DFT results

When a Na-on-Lu substitution in M'-LuTaO4 (1 in every 4 substituted) is calculated with vdW-DF2 (remark: doubtful: it includes the strain energy of another functional's geometry), the energy of substitution is 8.45 eV. We ran MACE-MPA-0 (machine-learned potential) on a Na-on-Hf substitution in Hf2Ti2Al3 [Cmmm, orthorhombic] (1 in every 8 substituted) and found that its energy of substitution is 2.02 eV. We ran r²SCAN on a Cr-on-Mn substitution in Ag4Mn3Te8 [R-3m, rhombohedral] (1 in every 6 substituted) and found that its energy of substitution is -0.06 eV. When a Se-on-O substitution (6-fold site) in Ca2Ga2O5 [Ima2, orthorhombic] (1 in every 20 substituted) is calculated with r²SCAN, the energy of substitution is 5.18 eV. When a Ga-on-Al substitution (5-fold site) in BaAuAl6 [P4/mmm, tetragonal] (1 in every 24 substituted) is calculated with HSE06, the energy of substitution is -0.42 eV. We ran r²SCAN on Ag substituting for Mg in karrooite (MgTi2O5) [Cmcm] (1 in 6) and found that its energy of substitution is 7.09 eV. When Fe substituting for Ru in RuAl2 [Fddd] (1 in 16) is calculated with MACE-MPA-0+D3(BJ) (machine-learned potential), the energy of substitution is 1.14 eV. We ran r²SCAN on an As-on-Si substitution in TiRuSi [Pnma, orthorhombic] (1 in every 8 substituted) and found that its energy of substitution is 0.14 eV. When Ta substituting for Sc in ScGaAl [P-6m2] (1 in 12) is calculated with SOGGA (remark: doubtful), the energy of substitution is 1.64 eV. When Al substituting for In in InBi [P4/nmm] (1 in 16) is calculated with GGA-PBEsol, the energy of substitution is 0.35 eV. When Li substituting for Au (next to 12 Au) in NiAu3 [P4/mmm] (1 in 24) is calculated with r²SCAN+SOC (remark: doubtful: it includes the strain energy of another functional's geometry), the energy of substitution is -1.36 eV. We ran LDA+SOC on a Sb-on-Ti substitution in TiS2 [I4_1/amd, tetragonal] (1 in every 8 substituted) and found that its energy of substitution is 3.90 eV. We ran HSE06 on a Ta-on-Ti substitution in ScHfTi2Sb2 [I4mm, tetragonal] (1 in every 10 substituted) (remark: doubtful: it includes the strain energy of another functional's geometry) and found that its energy of substitution is 0.31 eV. When a Ta-on-Zr substitution (14-fold site) in Zr3AlN [Cmcm, orthorhombic] (1 in every 18 substituted) is calculated with optPBE-vdW, the energy of substitution is 0.77 eV. When an Ag-on-Mn substitution in MnBiVO5 [P1, triclinic] (1 in every 4 substituted) is calculated with r²SCAN+rVV10 (remark: doubtful: it includes the strain energy of another functional's geometry), the energy of substitution is 3.47 eV. We ran PET-MAD-S 1.6 (machine-learned potential) on C substituting for N in Ti3Ga2N [P4132] (1 in 4) and found that its energy of substitution is 1.97 eV. When Mn substituting for Ta in TaSi2 [P3112] (1 in 9) is calculated with HSE06, the energy of substitution is 3.31 eV. We ran rVV10 on a Bi-on-Mg substitution in MgB4 [Pnma, orthorhombic] (1 in every 8 substituted) (remark: doubtful: it includes the strain energy of another functional's geometry) and found that its energy of substitution is 4.92 eV. We ran mBEEF on a La-on-Ba substitution in BaMnAl3 [Pm-3m, cubic] (1 in every 8 substituted) (remark: doubtful: it includes the strain energy of another functional's geometry) and found that its energy of substitution is -0.94 eV. When a Pt-on-Au substitution in Nb6RhAu [Pm-3, cubic] (1 in every 4 substituted) is calculated with HSE06 (remark: doubtful: it includes the strain energy of another functional's geometry), the energy of substitution is -1.54 eV. When an In-on-Ge substitution in Hf3Zr2Ge3 [P6_3/mcm, hexagonal] (1 in every 12 substituted) is calculated with rev-vdW-DF2 (remark: doubtful: it includes the strain energy of another functional's geometry), the energy of substitution is 1.64 eV. We ran HSE06 on a Ba-on-Sr substitution (9-fold site) in Sr3Cu2O7 [I4/mmm, tetragonal] (1 in every 12 substituted) and found that its energy of substitution is 0.42 eV. When a vanadium-on-Mo substitution in Chevrel-phase Mo3Te4 (1 in every 12 substituted) is calculated with HSE06, the energy of substitution is -0.07 eV. When a Ru-on-Ge substitution in rutile GeO2 [P4_2/mnm, tetragonal] (1 in every 16 substituted) is calculated with HSE06, the energy of substitution is 1.97 eV. When a Ga-on-Ti substitution in CaTi2O4 [Cmcm, orthorhombic] (1 in every 12 substituted) is calculated with r²SCAN+SOC, the energy of substitution is 3.20 eV. We ran LDA on a Pb-on-Mo substitution in beta-MoB2 (1 in every 8 substituted) (remark: doubtful: it includes the strain energy of another functional's geometry) and found that its energy of substitution is 7.24 eV. When a Nb-on-vanadium substitution in Cu3Au-type VIr3 (1 in every 8 substituted) is calculated with r²SCAN, the energy of substitution is -0.41 eV. When a Hf-on-vanadium substitution in tetragonal scheelite BiVO4 (1 in every 4 substituted) is calculated with MS0 (remark: doubtful: it includes the strain energy of another functional's geometry), the energy of substitution is -0.94 eV. We ran LDA on a Mo-on-Sc substitution (15-fold site) in Sc5Si3 [P6_3/mcm, hexagonal] (1 in every 20 substituted) (remark: doubtful: it includes the strain energy of another functional's geometry) and found that its energy of substitution is 1.24 eV. When a Sb-on-Ge substitution (site 2 of 3) in Nb2W2Ge3Si5 [Pmm2, orthorhombic] (1 in every 6 substituted) is calculated with vdW-DF-cx (remark: doubtful: it includes the strain energy of another functional's geometry), the energy of substitution is 1.10 eV. We ran GAM on an Ag-on-Pt substitution (next to 10 Pt and 2 W) in WPt8 [I4/mmm, tetragonal] (1 in every 24 substituted) (remark: doubtful: it includes the strain energy of another functional's geometry) and found that its energy of substitution is 0.86 eV. We ran AM05 on an In-on-Sb substitution in Y5Sb3 [P6_3/mcm, hexagonal] (1 in every 12 substituted) (remark: doubtful: it includes the strain energy of another functional's geometry) and found that its energy of substitution is 1.46 eV.